First-principles data

Formula  Symmetry  Case  Theory  Remark  Result
monoclinic Mo2Pt4NiSi5  Pm  uniaxial [001] strain of -1%  DFT (LDA)  -  N(E) within ~0.4 eV of EF 0.472 states/eV per atom
312 MAX phase Ti3C2Ge  -  biaxially strained by -1.6% in the (0001) plane  DFT (PBEsol)  doubtful: the average over energy may be far from the value at the Fermi level itself, and can even change the other way  N(E) within ~0.4 eV of EF 0.312 states/eV per atom
cubic VSi  F-43m  -  DFT (PBE)  -  N(E) within ~0.4 eV of EF 1.349 states/eV per atom; spin polarization around the Fermi energy 42.06 %; maximum spin magnetic moment on a single atom 0.608 Bohr magnetons; ΔE relative to Cmmm 1315 meV/atom
VSn4S9Se  P3m1  -1.2% biaxial strain in the (0001) plane  DFT (PBEsol)  -  N(E) within ~0.4 eV of EF 0.177 states/eV per atom; spin polarization around the Fermi energy 75.41 %; maximum spin magnetic moment on a single atom 1.155 Bohr magnetons
trigonal Hf3Sn2Se6Te4  P3m1  -  PBE+D3(BJ)  -  N(E) within ~0.4 eV of EF 0.301 states/eV per atom
monoclinic Zr4V4W3Re  C2/m  +2% strain along the [100] axis, no transverse cell relaxation  AM05  doubtful  N(E) within ~0.4 eV of EF 0.945 states/eV per atom
Ru2Ni3Zn  P4/mmm  -  vdW-DF2  -  N(E) within ~0.4 eV of EF 1.090 states/eV per atom
FeB-type TiSi  Pnma  -  DFT (PBE)  -  N(E) within ~0.4 eV of EF 0.401 states/eV per atom